Calculations on a silicon dangling bond with one oxygen and two silicon neighbors close to the interface of a HfO<sub>2</sub>/SiO<sub>2</sub> bilayer on Si(001) (model 2) (0.5 Å into the Si from interface 1, the upper (001) face of Si against SiO2, total charge +1, reaction: Si-H + H on an anion → bare Si + H2) with HISS (remark: one path at one site in one model; the same calculation in HSE06 missed its lab check) yield a transition-state energy E<sub>TS</sub> referenced to an isolated neutral DB, H<sub>2</sub>(g) and a hole at the silicon valence band edge of 0.33 eV and an E<sub>final</sub> − [E(isolated DB⁰) + E(H<sub>2</sub>, gas) + E(h⁺ at Si VBM)] of -0.45 eV.